When Zr2Ta2NbCo in C2/m is calculated with PET-OMat-S (machine-learned potential), the formation energy is -0.09 eV/atom.